Simulation summary

formula; symmetry; case; theory; volume [Å³ per atom]
CuRh; R-3m, rhombohedral; 2:2 superlattice; GGA-PBEsol; 13